First-principles data

At the r²SCAN level, Hf<sub>6</sub>Co<sub>8</sub>Be<sub>15</sub> [Fm-3m, #225] (remark: the magnetic order is undecided) shows a net magnetization of 0.00 Bohr magnetons per atom. At the r²SCAN level, Zr<sub>6</sub>Os<sub>7</sub>Ga<sub>16</sub> [Fm-3m, #225] shows a net magnetization of 0.00 Bohr magnetons per atom. At the r²SCAN level, Mg<sub>2</sub>SeS [R3m, #160] shows a net magnetization of 0.00 Bohr magnetons per atom. At the r²SCAN+rVV10 level, YSb3Se6 [P21/m] shows a net magnetization of 0.00 Bohr magnetons per atom. At the r²SCAN level, Gd<sub>2</sub>Fe<sub>2</sub>Br [P6<sub>3</sub>/mmc, #194] (remark: the magnetic order is undecided) shows a net magnetization of 2.48 Bohr magnetons per atom. According to r²SCAN, Pd2MnIn [Fm-3m] (remark: the magnetic order is undecided) has a net magnetization of 1.11 Bohr magnetons per atom. According to r²SCAN, CuIn3Sb2Te2 [P-4m2] has a net magnetization of 0.00 Bohr magnetons per atom. According to r²SCAN+rVV10, Cu<sub>2</sub>Ga<sub>2</sub>Te<sub>3</sub>Se [C2, #5] has a net magnetization of 0.00 Bohr magnetons per atom. At the r²SCAN level, low-pressure Mg<sub>3</sub>BN<sub>3</sub> shows a net magnetization of 0.00 Bohr magnetons per atom. According to r²SCAN+rVV10, TiSbTe [Immm, #71] has a net magnetization of 0.00 Bohr magnetons per atom. According to r²SCAN, AuBe5-type ZrCu<sub>5</sub> has a net magnetization of 0.00 Bohr magnetons per atom. At the r²SCAN+U level, ZnCrF<sub>5</sub> [C2/c, #15] (remark: the magnetic order is undecided) shows a net magnetization of 0.43 Bohr magnetons per atom. At the r²SCAN+U level, MnCO3 [P2/c] shows a net magnetization of 0.00 Bohr magnetons per atom. At the r²SCAN level, SrPdSb [P-6m2, #187] shows a net magnetization of 0.00 Bohr magnetons per atom. At the r²SCAN+rVV10 level, Ag<sub>3</sub>BiTe<sub>4</sub> [C2/m, #12] shows a net magnetization of 0.00 Bohr magnetons per atom. According to r²SCAN+rVV10, covellite CuS [P63/mmc] has a net magnetization of 0.00 Bohr magnetons per atom.